DFT results

crystal  symmetry  functional  spectral extent of optical hyperbolicity [eV]  mean imaginary dielectric constant ε₂ due to interband transitions at wavelengths of 800 to 2500 nm
Nb3Ni3Rh2  Pmmm  r2SCAN  0.00  55
CaZn2  P63/mmc  r2SCAN  0.00  40
AgIn4Sn  Fddd  r2SCAN  0.00  74
CaCu3Al2  Cmcm  r2SCAN  0.00  38